amorphous InGaZnO4, In atom (bonded to 6 O; 3.19 Å from the defect) at an O vacancy (charge 0; the missing O was bonded to 1 In and 3 Zn; nearest metals In at 1.6 Å, Zn at 1.8 Å, Zn at 2.2 Å, Zn at 2.6 Å and In at 3.2 Å) by r2SCAN (remark: such values missed their lab check, which had only other elements; a learned potential made the glass) → C_Q(¹¹⁵In) -198 MHz, electric-field-gradient (EFG) asymmetry η 0.75
amorphous In-Ga-Zn oxide (In:Ga:Zn = 4:2:3), In atom (bonded to 6 O; 3.24 Å from the defect) at interstitial H (charge -1; as H on metal; nearest metals Zn at 1.6 Å, Zn at 2.0 Å, Ga at 2.5 Å, In at 3.2 Å and In at 3.2 Å) by HSE06 on r²SCAN geometries (remark: such values missed their lab check, which had only other elements; a learned potential made the glass; usually not the lowest form at this charge) → C_Q(¹¹⁵In) 114 MHz